| Crystal | Space group | System | Functional | Defect formation enthalpy ΔHf [eV] |
|---|---|---|---|---|
| tetragonal In₂GaAl₃Sb₆ | P-4m2 | neutral Sb vacancy defect (site 1 of 3), 24-atom cell, chemical potentials of the pure elements | PBEsol | 2.4 |